First-principles data

Within transition-state theory on HSE06-D3(BJ)//r2SCAN+rVV10 with a ωB97M-V cluster correction, the reaction GeH4(g) → GeH3* + H* (dissociative adsorption) at the two atoms of the upper terrace's last dimer (bare Si and bare Si) on otherwise H-covered Si(001)-2×1 with rebonded SB steps (4.73 nm² cell) (remark: r2SCAN+rVV10 missed its lab check on barriers) is found to have a log10 of the number of barrier crossings per second per free site from the gas at 1 Torr, 400 °C of 1.8, a log10 of the number of barrier crossings per second per free site from the gas at 1 Torr, 600 °C of 2.1, a log10 of the number of barrier crossings per second per free site from the gas at 1 Torr, 800 °C of 2.3, a log10 of the number of barrier crossings per second per free site from the gas at 1 Torr, 1000 °C of 2.5, a log10 of the rate constant in s⁻¹ from the adsorbed state at 400 °C of 9.7 and a log10 of the rate constant in s⁻¹ from the adsorbed state at 600 °C of 10.2.
The reaction O-AlMe(OiPr)* + NH3 → O-Al(NH2)(OiPr)* + CH4 (co-reactant's ligand exchange; following O-H* + AlMe2(OiPr) → O-AlMe(OiPr)* + CH4; the grafted Al is bonded to one O and one OH of the surface) on α-cristobalite SiO2(101) with 4.9 single silanols per nm² (1.63 nm² cell) was studied in transition-state theory on ωB97M-V//r2SCAN+rVV10 (remark: r2SCAN+rVV10 missed its lab check on barriers), where its log10 of the number of barrier crossings per second per free site from the gas at 1 Torr, 100 °C equals -9.8, its log10 of the number of barrier crossings per second per free site from the gas at 1 Torr, 200 °C equals -7.2, its log10 of the number of barrier crossings per second per free site from the gas at 1 Torr, 300 °C equals -5.5, its log10 of the number of barrier crossings per second per free site from the gas at 1 Torr, 400 °C equals -4.2, its log10 of the rate constant in s⁻¹ from the adsorbed state at 100 °C equals -8.8 and its log10 of the rate constant in s⁻¹ from the adsorbed state at 200 °C equals -4.2.
Within transition-state theory on RPBE//r2SCAN+rVV10, the etch step (*Si)2(*SiCl)GeCl + HCl(g) → (*Si)2GeCl2 + *SiHCl (HCl breaking the Ge-Si dimer bond) on Si$_{0.5}$Ge$_{0.5}$(100)-(2×1), with one Cl on each dimer atom (bonded neighbors of one Ge in the initial state: Cl (2.16 Å), Si (2.40 Å), Si (2.41 Å), Si (2.46 Å), lateral cell area 1.22 nm²) (remark: r2SCAN+rVV10 missed its lab check on barriers; one random arrangement of the alloy) is found to have a common logarithm of the reaction frequency per free site in s⁻¹ at 25 °C, gas supplied at 1 Torr of -35.1, a common logarithm of the reaction frequency per free site in s⁻¹ at 250 °C, gas supplied at 1 Torr of -18.9 and a common logarithm of the reaction frequency per free site in s⁻¹ at 600 °C, gas supplied at 1 Torr of -10.1.
The reaction SiH2Cl2(g) + H* → SiH2Cl* + HCl(g) (exchange with a surface group; the two bonds swap partners) at a surface Ge atom on H-covered Ge(111) (1.25 nm² cell) was studied in transition-state theory on HSE06-D3(BJ)//r2SCAN+rVV10 (remark: not checked against measurements), where its log10 of the number of barrier crossings per second per free site from the gas at 1 Torr, 300 °C equals -11.8, its log10 of the number of barrier crossings per second per free site from the gas at 1 Torr, 400 °C equals -9.7, its log10 of the number of barrier crossings per second per free site from the gas at 1 Torr, 500 °C equals -8.1, its log10 of the rate constant in s⁻¹ from the adsorbed state at 300 °C equals -3.7, its log10 of the rate constant in s⁻¹ from the adsorbed state at 400 °C equals -1.2 and its log10 of the rate constant in s⁻¹ from the adsorbed state at 500 °C equals 0.5.